Calculated properties

| Compound | Case | Theory | Remark | Harmonic normal-mode frequency [1/cm] |
|---|---|---|---|---|
| amorphous SiO2 with 4.1 OH per nm² | band of the antisymmetric C-H stretch of CH2 bonded to two C (mixed with the antisymmetric C-H stretch of CH2 bonded to C and Si; antisymmetric C-H stretch of CH3 bonded to C; one mode per cell) at the reacting site after the step O-H* + O-Si(nPr)Cl2* → (O)2Si(nPr)Cl* + HCl (earlier: Si(nPr)Cl3 binds at O-H and loses Cl as HCl), 1.5 nm² cell | rev-vdW-DF2 | such values missed their lab check in r2SCAN+rVV10; one small patch, and a learned potential made the glass; the product may have lower forms | 2980 |